CsS₆Sb in P2₁/c / r2SCAN+rVV10 (remark: without LO-TO splitting) / highest zone-center phonon: 487 cm-1
MoO₅Ta in C2/c / r2SCAN+U (remark: has imaginary modes; without LO-TO splitting) / highest zone-center phonon: 931 cm-1